SnTaVS₆ (space group Cm); OFR2; magnetic moment per atom: 0.22 μB per atom
VSn₃SSe₇ (space group Cm); r2SCAN+D3(BJ); magnetic moment per atom: 0.08 μB per atom
Ru₂Co (space group P3̄m1), (0001) surface, 18.9 Å thin film; r2SCAN; magnetic moment per atom: 0.93 μB per atom
ZrTi₄Co (space group P4/mmm), (101) surface, 11.4 Å thin film; r2SCAN; magnetic moment per atom: 0.05 μB per atom
GdCuO₃ (space group Pnma), (100) surface, 6.2 Å thin film; r2SCAN; magnetic moment per atom: 1.40 μB per atom
ErIr₂Si₂ (space group I4/mmm); PBEsol; magnetic moment per atom: 0.50 μB per atom
Ti2WCo3Ge3 (space group Amm2); optB88-vdW; magnetic moment per atom: 0.10 μB per atom
WMn₂Si (space group Fm3̄m), (110) surface, 8.1 Å thin film; r2SCAN; magnetic moment per atom: 0.51 μB per atom
Ti5MnIr6 (space group P2/m), (001) surface, 19.8 Å film; HISS (remark: not the ground state); magnetic moment per atom: 0.34 μB per atom
Mn2Ga2Se5 (space group P-3m1), sheet, 1 layer; r2SCAN (remark: not the ground state); magnetic moment per atom: 1.11 μB per atom
HfVO₄ (space group P2₁/c), (001) surface, 14.6 Å thin film; PBEsol; magnetic moment per atom: 0.17 μB per atom
CuS2C2O6F6 (space group P-1), sheet, 1 layer; r2SCAN+D4; magnetic moment per atom: 0.06 μB per atom
beta-Co, (111) surface, 6.0 Å thin film; PBEsol+SOC; magnetic moment per atom: 1.65 μB per atom
CaCo₄As₂ (space group P4₂/mnm); r2SCAN; magnetic moment per atom: 0.94 μB per atom
CoPt₄Ni₄ (space group I4/mmm); LDA (VWN); magnetic moment per atom: 0.62 μB per atom
perovskite MnTiO₃; HSE06 (remark: not the ground state); magnetic moment per atom: 1.00 μB per atom
TiMnSb (space group Pnma), (010) surface, 5.7 Å thin film; PBEsol (remark: doubtful); magnetic moment per atom: 0.54 μB per atom
MnPt₂Se₆ (space group C2/m), two-dimensional (2D) nanosheet, layer number N = 1; HLE16; magnetic moment per atom: 0.33 μB per atom
Ba₂CaRuSe₆ (space group C2/m); SOGGA; magnetic moment per atom: 0.02 μB per atom
RbMnP (space group P4/nmm), (100) surface, 13.4 Å film; HSE12s; magnetic moment per atom: 1.49 μB per atom
BaCoSeSO₈ (space group Cm); PBEsol+SOC; magnetic moment per atom: 0.25 μB per atom
Fe₂CoNi (space group R3m), (112̄0) surface, 4.9 Å thin film; HSE06; magnetic moment per atom: 2.30 μB per atom
CoNiCu₄ (space group P3m1), (112̄0) surface, 3.7 Å thin film; AM05; magnetic moment per atom: 0.41 μB per atom
MnAu₂Zn, slab model of the (110) surface, film thickness ~9 Å; AM05; magnetic moment per atom: 1.03 μB per atom